Simulation summary

Task: estimate the r²SCAN result for O diffusion along the coincidence interface between Cu (111) and Ti (0001) (coincidence lattice with 4:3 surface cells, θ = 30°, ε(Ti) = -0.6%, -0.6%) (remark: this method missed its lab check; an idealized interface; the defect probably lies lower away from the interface; a lower state lies just beyond the searched zone).
Answer: energy of O in the interstitial position above its ground-state configuration there 0.00 eV